Task: estimate the ωB97M-V/SMD//B3LYP-D4 with 12 explicit outer waters result for [Co(C₃H₄N₂)(OH)(H₂O)₄]+ in aqueous media (octahedral, quartet, ligand bound by 1 ring N, protonated at ring N; ligand, in any protonation state: imidazole).
Answer: net intrinsic atomic orbital charge of the outer-sphere water molecules 0.21 e